Calculated properties

When EtNH2 adsorbed on Ru(0001), with a quarter layer of O in hcp hollows (2×2) (intact molecule, surface coverage 0.99 nm^-2) is calculated with rev-vdW-DF2, the shortest bond from adsorbate N to surface Ru is 2.21 Å.